Within rev-vdW-DF2, Rh(PF<sub>3</sub>) adsorbed on the Al(CH<sub>3</sub>)-precovered (4.0 nm⁻²), Al/Rh-terminated RhAl(110) surface (supercell area of 1.01 nm²) is found to have a d(Rh_ads–Al_surf), shortest of 2.52 Å, a d<sub>min</sub>(Rh_ads-Rh_surf) of 2.92 Å, an internal Rh-P bond length of the adsorbate of 2.17 Å and an internal F-P bond length of the adsorbate of 1.59 Å.
Rh(acac)(cod) adsorbed on Rh(211) precovered with 5.6 Al per nm² (1.78 nm² cell, acac: acetylacetonate, cod: 1,5-cyclooctadiene) was studied in rev-vdW-DF2 (remark: it may split as it lands), where its d(Rh_ads–Al_surf), shortest equals 2.68 Å, its d<sub>min</sub>(Rh_ads-Rh_surf) equals 2.80 Å, its d(O_ads–Al_surf), shortest equals 1.87 Å, its d(C_ads–Rh_surf), shortest equals 2.19 Å, its longest carbon-carbon bond length in the adsorbate equals 1.54 Å and its internal Rh-O bond length of the adsorbate equals 2.28 Å.